DFT results

Calculations on the band of the antisymmetric Si-C stretch of CH3 bonded to Si (mixed with the rock of CH3 bonded to Si; one mode per cell) at the reacting site after the step O-H* + SiMe3(NMe2) → O-SiMe3* + HNMe2 on hydroxylated MgO(111), with 13.1 bridging OH per nm² (cell covering 0.9 square nanometres) with r2SCAN+rVV10 (remark: not checked against measurements; the product may have lower forms) yield an IR intensity per cell from the dynamic dipole normal to the surface of 0.0 km/mol. With CCSD(T)//ωB97X-D3(BJ), we obtain for the gas-phase ion-pair formation e⁻ + SnCp(OH) → SnCp⁺ + OH⁻ + e⁻ (remark: not checked against measurements) a 0 K thermochemical limit for the reaction of 7.41 eV. With RPBE ΔSCF on r2SCAN+rVV10 geometries, we obtain for an N atom (bonded to 2 C and Zr; one of 2 alike) of intact adsorbed Zr(NMe2)4 on bare (111)-oriented iridium surface (surface coverage 0.98 nm⁻²) (remark: not checked against measurements) a N 1s binding energy shift relative to N bonded to 2 C and Zr in gas-phase Zr(NMe2)4, with the work function of the adsorbate-free surface added of -0.02 eV. Calculations on gaseous P(NMe2)3 with PBE0-D3(BJ) yield a molecular dipole moment of 1.17 D, a HOMO level of -5.70 eV, a calculated HOMO–LUMO gap of 5.45 eV, a zero-point vibrational energy (ZPVE) of 655.1 kJ/mol, a standard entropy S° at 298 K of 480 J/(mol K) and a harmonic IR peak position of the most intense band of 2970 cm-1. With DFT (LDA), we obtain for Ti-site-substituted SrTiO3 in the perovskite structure (1 Hf per 4 f.u.) ((111) film at -2% biaxial strain, space group P1, pseudocubic axes a ≤ b ≤ c, single domain at 0 K and fixed strain) (remark: the same calculation in r2SCAN+rVV10 missed its lab check; for one orientation of the dopants; seems to include a switch that may be irreversible; the cell is polar, so this may be a frozen ferroelectric's response; omits the quantum motion that keeps real SrTiO3 non-polar) a ΔD/(ε0 ΔE) normal to the film between E = ±1 MV/cm of 161, an out-of-plane ΔP at 1 MV/cm (stiffer polarity) of 10.01 μC/cm² and an out-of-plane energy storage density at 1 MV/cm (stiffer polarity) of 4.27 J/cm³. Calculations on the complex formed by a missing O atom and the H interstitial in bixbyite indium oxide in Ia-3 (N↑ − N↓ equivalent to 0 μB at q = +3 and 1 μB at q = +2) with HISS (remark: one charge is never the lowest (negative U); the pair isn't bound at some charges; from an extrapolated curve; such barriers missed their lab check, and real ones can be far lower) yield an Eb,n (classical, CC diagram, q = +3 before capture) of 0.00 eV and a Marcus-theory energy barrier to electron capture, initial charge +3 of 0.00 eV. With DFT-HSE06, we obtain for Ga-site Cu in gallium nitride (GaN) (charge -1, spin 1/2, about Cs symmetry, nucleus: N with 3 Ga at 1.90 to 1.92 Å and 1 Cu at 2.04 Å, 2.04 Å from the atom with the most spin, mean of 2 alike) a ¹⁴N Fermi contact hyperfine constant of 4.05 MHz, a nitrogen-14 anisotropic hyperfine parameter (A∥ − a)/2 of 2.03 MHz, a ¹⁴N quadrupole coupling constant e²qQ/h of -1.10 MHz, an electric field gradient asymmetry parameter of 0.38, a spin-up minus spin-down electron count in the atom's Voronoi cell of 0.033 electrons and a s-orbital spin population in the atom's PAW sphere of 0.002 electrons. With B2GP-PLYP-D3(BJ)//ωB97X-D3(BJ), we obtain for F⁺ fragment ion production via e⁻ + RuO3F → RuO3 + F⁺ + 2e⁻ in the gas phase (remark: not checked against measurements) a 0 K thermochemical limit for the reaction of 19.77 eV. With CCSD(T)//ωB97X-D3(BJ), we obtain for the gas-phase dissociative ionization e⁻ + MoOFCl → MoOF⁺ + Cl + 2 e⁻ (remark: not checked against measurements; some of this molecule's thresholds have a large triples correction) a 0 K thermochemical limit for the reaction of 12.82 eV. Calculations on gaseous Ta(NH2)5⁺ (doublet, cation of: pentaamidotantalum) with ωB97X-D3(BJ) yield a ZPE of 3.443 eV. With optB88-vdW//rev-vdW-DF2, we obtain for Al(CH3)2I_ads → Al(CH3)2_ads + I_ads on aluminum-terminated Al3Ti(110) (remark: the same calculation in rev-vdW-DF2 missed its lab check; an adsorbate has partly split; no saddle, as the path falls straight to the products; further bonds break past the saddle; the top lies below the separated reactants or products) an energy of the highest point on the proposed path relative to the adsorbed reactant of -0.02 eV. Calculations on a single Ag adatom on Si(100)-(2×1), with one H on each dimer atom with r2SCAN+rVV10 (remark: it lies within the top layers, so is no ordinary adatom) yield a shortest distance to an Si atom at the most stable adsorption site of 2.73 angstrom, a height above the topmost atom of the clean surface at the most stable adsorption site of -1.73 angstrom, a Bader charge at the lowest-energy site of 0.03 e and a magnitude of the adatom's Hirshfeld magnetic moment (spin only) at the lowest-energy site of 0.24 Bohr magnetons. Calculations on SnO2 (P42/mnm) with W on 2.08% of the Sn sites (5.7×10²⁰ cm⁻³) (periodic array of neutral dopants, at the undoped r2SCAN lattice, no spin-orbit coupling) with TASK on r2SCAN geometries (remark: the same calculation in HSE06 missed its lab check; dopant states pin the Fermi level, so the carrier count is an estimate) yield a calculated change in Eg with doping (host-like valence edge to host-like conduction edge) of 0.050 eV. Calculations on a single Ni adatom on Co(0001) with r2SCAN+rVV10 (remark: this method missed its lab check on metal adatoms) yield an Ead, free-atom reference (negative for exothermic adsorption) of -3.783 eV. With HSE06 on r2SCAN geometries, we obtain for an In atom (neighbours O at 2.03, 2.12, 2.17 and 2.32 Å; nearest metal Zn at 2.96 Å; 1.89 Å from the defect) with the most spin in its sphere at an O vacancy (charge +1; the missing O was bonded to 1 In and 3 Zn; nearest metals In at 1.9 Å, Zn at 2.3 Å, Zn at 2.3 Å, Zn at 2.5 Å and Ga at 3.8 Å) in amorphous InGaZnO4 with a low mass density of 5.24 g cm⁻³ (remark: a learned potential made the glass; this form is never the stable one in HSE06) a s-orbital spin population in the atom's PAW sphere of 0.121 electrons, a l = 1 projected spin population in the atom's PAW augmentation sphere of 0.068 electrons and a d-orbital spin population in the atom's PAW sphere of 0.006 electrons. With PBE0-D3(BJ), we obtain for gaseous ZrCl3(NHEt) a d_min(Zr-Cl), central atom to ligand of 2.337 angstrom, a largest Zr-Cl separation between central Zr and a ligand Cl of 2.350 angstrom, a Zr-L bond length (L bound through N) of 1.974 angstrom, a partial charge on the central Zr from IAO population analysis of 1.32 e and a q_Bader(Zr), central atom of 2.38 e. Calculations on the gas-phase reaction In(NiPr2)3 → InH(NiPr2)2 + iPrN=CMe2 with r2SCAN-D4//PBE0-D3(BJ) (remark: not checked against measurements) yield a Δ‡H at 298 K (one step) of 114.0 kJ/mol. Calculations on the reaction BH3(g) → BH2* + H* (dissociative adsorption) at two bonded surface atoms (bare Ge and bare Ge) on H/Ge(110) surface, H-covered everywhere but the reaction site (cell cross-section 1.36 nm² parallel to the surface) with transition-state theory on HSE06-D3(BJ)//r2SCAN+rVV10 (remark: r2SCAN+rVV10 missed its lab check on barriers) yield a log10 of the rate coefficient in s⁻¹ for crossing the barrier from the path's starting point at 300 °C of 10.2, a log10 of the rate coefficient in s⁻¹ for crossing the barrier from the path's starting point at 400 °C of 10.5 and a log10 of the rate coefficient in s⁻¹ for crossing the barrier from the path's starting point at 500 °C of 10.7. Calculations on the reaction NH3* + Cl* → NH2* + HCl* on Al-terminated γ-TiAl(110) with r2SCAN+rVV10//rev-vdW-DF2 (remark: the same calculation in rev-vdW-DF2 missed its lab check; a lower minimum lies just before the saddle; the slab's lower magnetic state isn't used) yield an activation barrier from reactants adsorbed at infinite separation of 1.57 eV. Calculations on Ti-site Mo in titanium nitride (TiN) with DFT-PBEsol (remark: not checked against measurements) yield an Ω_rel of 1.0 Å³, a biaxial strain coefficient of the formation energy, (001) plane, tensile strain positive of -30 meV/% and a ∂E_form/∂ε for [100] uniaxial loading with free lateral relaxation, tensile strain positive of -13 meV/%. With r2SCAN + a Boltzmann size-effect model, we obtain for CaNiN in P42/mmc ((101) top surface, current in that plane and perpendicular to [010], single crystal with fully diffuse surfaces) (remark: not checked against measurements; its bulk resistivity comes from a calculation that missed its lab check) a square-wire resistivity at 295 K and 5 nm linewidth of 1010 micro-ohm cm, a square-wire resistivity at 295 K and 10 nm linewidth of 539 micro-ohm cm and a square-wire resistivity at 295 K and 20 nm linewidth of 306 micro-ohm cm. With rev-vdW-DF2, we obtain for the elementary step *(CH3)3CNH → *(CH3)3CN + *H on tetragonal-phase MoSi2(110) with mixed Mo/Si termination (remark: this method missed its lab check) a forward barrier Ea,fwd, referenced to the adsorbed reactant of 0.66 eV. Calculations on gaseous SnCl(NH2)2⁺ (singlet, cation of: diamidochlorotin) with ωB97X-D3(BJ) yield a ZPE of 1.407 eV and a largest harmonic wavenumber of 3713 cm-1. Calculations on a self-supporting film (orientation (001), thickness 1.18 nm) of niobium arsenide (NbAs) in I41md (asymmetric slab of 8 atomic layers, ordered F adlayer (8.3 atoms/nm²) on the Nb-terminated top surface, 300 K, transport along the lower-conductivity in-plane <100> direction) with RPBE on rescaled r2SCAN geometries (remark: not checked against measurements) yield a ballistic conductance normalised to width of 3.50 G₀/nm, a ballistic conductance per unit cross-sectional area of 0.229 ×10¹⁵ S/m², an area-normalized ballistic conductance relative to bulk of 4.27, a conductivity ratio σ/σ_bulk assuming equal, constant relaxation times of 2.68 and a ballistic conductance ratio G/G_clean (same crystallographic direction) of 0.827.